Computed values

CsMnZrSe3 (#63) | HSE06 | calculated energy gap 0.00 eV
Li3EuMnN3 (#148) | r2SCAN | average Bader charge of Li 0.86 e | average Bader charge of Eu 1.51 e | average Bader charge of Mn 1.15 e | average Bader charge of N -1.75 e